DFT results

Mg3Nb6O11 [P-3m1, trigonal], Mg-site Ga (4-fold site), on 1 of 6 sublattice sites by r2SCAN+rVV10 => substitutional energy 3.02 eV
Ru2Co3Ni2 (010) [Cm, monoclinic], 3.6 Å slab by GGA-PBEsol => surface energy σ 2.95 J/m2
MgGa2GeN4 (100) [I-42m, tetragonal], 11.4 Å slab by HSE12 => calculated E_gap 1.28 eV
La2Pd3AlSi4 [P-4m2] by HSE => density of electronic states g(E) within roughly 0.4 eV on either side of the Fermi level 0.277 states/eV per atom
Au4AgGa [P2/m, monoclinic] by r²SCAN => cell parameter a 4.090 Å, b lattice parameter 4.248 Å, cell length c 6.276 Å, mass density 15.54 g cm⁻³, mean NN distance 2.804 Å, mean Ga–neighbor distance (12 nearest neighbors) 2.873 Å
Co3Si (110) [Cmcm, orthorhombic], 14.2 Å slab by GGA-PBEsol => calculated E_gap 0.00 eV; vs experimental value: bulk Co3Si (phase not stated): band gap = 0 eV (metallic, no gap)
HfZr7Si8 [Cm, monoclinic] by MS-PBEl (remark: doubtful: it includes the strain energy of another functional's geometry) => E_form -0.89 eV per atom
BaPtZn [P6_3/mmc, hexagonal], Zn-site Al, 25% Al-doped by LDA => density of electronic states g(E) within roughly 0.4 eV on either side of the Fermi level 0.530 states/eV per atom
NbCoTe2 [Cmce, orthorhombic], two-dimensional structure, 1L by r2SCAN+D3(BJ) => density of electronic states g(E) within roughly 0.2 eV on either side of the Fermi level 0.686 states/eV per atom
KIO2F2 [Pca21], (100) surface, 12.4 Å film by vdW-DF (remark: doubtful: it includes the strain energy of another functional's geometry) => surface energy σ 0.45 J/m2
Rh5Zn4Si (101) [P4/mmm, tetragonal], 5.8 Å slab by r2SCAN+D3(BJ) => density of electronic states g(E) within roughly 0.2 eV on either side of the Fermi level 0.740 states/eV per atom
Cd2OS (110) [I-42d, tetragonal], 7.7 Å slab by GGA-PBEsol => electron affinity 4.84 eV